Computed values

NaScRhH6 (F-43m) was studied in r²SCAN, where its ω_log (r2SCAN) equals 36.5 meV, its λL (clean limit, r2SCAN) equals 86 nm, its r2SCAN superconducting coherence length in the clean limit equals 236 nm, its Fermi-surface variation of the superconducting energy gap Δ calculated with r2SCAN equals 38 % and its λ⟨ω²⟩ (r2SCAN) equals 2772 meV².
Sr6Hg4Si (P4/mmm) was studied in r²SCAN, where its ω_log (r2SCAN) equals 7.8 meV and its λep⟨(ħω)²⟩ equals 40 meV².
RaBa (Pm-3m) was studied in r²SCAN, where its ω_log (r2SCAN) equals 4.4 meV and its λ⟨ω²⟩ (r2SCAN) equals 6 meV².
YNb4TcRu4 (P4/m) was studied in r²SCAN, where its ω_log (r2SCAN) equals 15.1 meV, its London penetration depth λL in the clean limit equals 71 nm, its r2SCAN superconducting coherence length in the clean limit equals 53 nm, its Fermi-surface variation of the superconducting energy gap Δ calculated with r2SCAN equals 50 % and its λ⟨ω²⟩ (r2SCAN) equals 219 meV².